Calculated properties

Within PBEsol ΔSCF on r2SCAN+rVV10 geometries, a surface Ir atom (bonded to 9 Ir, and to C of the adsorbate; 1.1 Å below the adsorbate-free surface's top heavy atom) beside intact adsorbed dicobalt hexacarbonyl tert-butylacetylene on Ir(111) surface with a 1/4 ML (2×2) oxygen overlayer in fcc hollow sites (coverage 0.98 × 10¹⁴ cm⁻²) (remark: its lab check passed, but had no case like this; at best metastable, as a reacted form is lower) is found to have an Ir 4f7/2 core-level binding energy relative to E$_{F}$ (calibrated against one experimental peak) of 60.56 eV and an Ir 4f7/2 core-level shift with respect to the substrate line of -0.24 eV.
Within r2SCAN on HSE06 geometries, Ag on the Sn site (Ag$_{\mathrm{Sn}}$) in rutile SnO$_{2}$ (P4$_{2}$/mnm) (q = 0, S = 1/2, ~C_2h) is found to have a total spin population on the Ag atoms of 0.34 electrons, a total spin population on the O atoms of 0.65 electrons and a total spin population on the Sn atoms of 0.00 electrons.
Si$_{3}$H$_{8}$* → SiH$_{3}$SiHSiH$_{3}$* + H* on Co/Si-terminated CoSi(100) with 4.3 preadsorbed PF$_{3}$ per nm² (surface cell area 1.17 nm²) was studied in harmonic transition-state theory on rev-vdW-DF2 (remark: this method missed its lab check on clean surfaces' barriers; further bonds break past the saddle), where its log10(k$_{f}$/s⁻¹) at 200 °C equals -1.5, its log10(k$_{f}$/s⁻¹) at 300 °C equals 0.8, its log10(k$_{f}$/s⁻¹) at 400 °C equals 2.5 and its log10 of the reactive sticking coefficient at 300 °C, neglecting site blocking by the layer equals -7.0.
Within RPBE//rev-vdW-DF2, SiH$_{2}$I$_{2}$(a) → SiH$_{2}$I(a) + I(a) on Si-terminated NbSi$_{2}$(10$\bar{1}$2) predosed to a coverage of 16.9 Nb atoms/nm² (surface cell area 1.53 nm²) (remark: the layer has a lower arrangement that the search missed; the surface itself rearranges; the layer rearranges into a lower form than its reference; the layer is metastable; no saddle, as the path falls straight to the products; a reactant or product has no intact minimum; further bonds break past the saddle) is found to have a maximum energy along the proposed reaction path, relative to the gas-phase reactant of -0.51 eV.
Within B3LYP-D4/C-PCM with no outer waters, aqueous [Mo(C6H6O7)(OH)2(H2O)] (distorted octahedral, triplet, ligand bound by 1 alcohol OH and 2 carboxyl O, protonated at carboxyl O and coordinated alcohol O; ligand, in any protonation state: citrate) is found to have a d(Mo–O_carboxyl) of 2.049 Å, a bond length from Mo to the ligand's alcohol OH of 2.248 Å, a shortest Mo–OH bond length of 1.898 Å, a largest Mo–O(hydroxido) bond distance of 1.910 Å and a Mo–O$_{w}$ bond distance of 2.177 Å.
The removal of one surface atom as H2O(g) on α-Al$_{2}$O$_{3}$(0001) (initially bare) at a coverage of 2.9 HF/nm² (1.37 nm² surface cell) was studied in rev-vdW-DF2//r2SCAN+rVV10 (remark: not checked against measurements; an upper bound), where its removal energy of the most easily removed site found, with surface species providing any ligands equals 2.63 eV.
CCCHCC* → CCHCC* + C* on the (101) facet of θ-CuAl$_{2}$, Al/Cu-terminated was studied in harmonic transition-state theory on optB88-vdW//rev-vdW-DF2 (remark: the same calculation in rev-vdW-DF2 missed its lab check on barriers; the surface itself rearranges; the saddle has no imaginary mode on a rigid slab; the barrier may be too low, as DFT didn't follow the whole path), where its log10(k$_{rev}$/s⁻¹) at 300 °C, per site at unit coverages equals 5.9.
Within DFT-PBEsol, the band of the umbrella of CH3 bonded to Si (3 modes per cell) at the reacting site before the step O-H* + HfCl4 → O-HfCl3* + HCl on α-cristobalite SiO2(101) with 2.4 OSiMe3 and 2.4 OH per nm² (1.6 nm² cell) (remark: not checked against measurements; one of several forms of this termination) is found to have an infrared intensity I$_{⊥}$ (per cell, field perpendicular to the surface plane) of 2.1 km/mol.
Ni on the Zr site (Ni$_{\mathrm{Zr}}$) in monoclinic ZrO$_{2}$ (P2$_{1}$/c) (charge +1, spin 1/2, about C1 symmetry, nucleus: Ni with 6 O at 1.84 to 2.05 Å, part of the defect, 1.93 Å from the atom with the most spin) was studied in DD-PBE0 on HSE06 geometries (remark: transition-metal guests' couplings missed their lab check; a lower, rearranged state exists; the orbital term is left out, and may be large), where its ⁶¹Ni anisotropic hyperfine coupling (A$_{∥}$ − A$_{iso}$)/2 equals -1.47 MHz.
Within ωB97M-V/SMD//B3LYP-D4 with 12 explicit outer waters and a learned potential's vibrations, the aqueous conversion of [Ti(C2O4)2(H2O)3] (pentagonal bipyramidal, singlet, ligand bound by 4 carboxyl O) to [Ti(C2O4)2(H2O)2] (octahedral, singlet, ligand bound by 4 carboxyl O) (balanced by liquid water; ligand, in any protonation state: oxalate) (remark: not checked against measurements; unsure by about 10 kJ/mol) is found to have a ΔG°(25 °C) of 21.0 kJ/mol.
substitutional Mn at a site 2.5 Å below the Mo(111) surface was studied in rev-vdW-DF2, where its Mn height above the topmost atoms of the clean surface equals -2.43 Å, its Mn offset from the lattice site equals 0.02 Å, its nearest-neighbor Mn–Mo distance equals 2.27 Å, its Bader net atomic charge Q(Mn) equals -0.04 e and its maximum host-atom displacement equals 0.17 Å.
Within RPBE//rev-vdW-DF2, decomposition of SiH$_{2}$I$_{2}$* to SiH$_{2}$I* + I* on Ru/Si-terminated RuSi(110) in the CsCl structure type, preloaded with 12.3 O/nm² (surface cell area 0.97 nm²) (remark: the layer has a lower arrangement that the search missed; the surface itself rearranges; counts from the reactant's rearranged layer; the search may have missed a lower arrangement of the layer; may include a further rebuilding of the surface; it binds differently on the clean surface; the clean surface's value is doubtful) is found to have a change in transition-state energy from the clean surface, with both energies relative to the gas of 2.96 eV.